Simulation summary

r2SCAN gives NiZnYGe2 (No. 119) a near-Fermi-level density of states (DOS, window half-width ≈ 0.2 eV) of 0.222 states/eV per atom, an unscreened plasma energy averaged over polarisation directions of 4.123 eV, an intraband plasma energy for polarisation parallel to the basal plane of 4.373 eV, a c-axis unscreened plasma energy of 3.569 eV, a directionally averaged resistivity–mean free path product of 20.76 10⁻¹⁶ Ω m² and a ρλ figure of merit for basal-plane transport of 19.43 10⁻¹⁶ Ω m².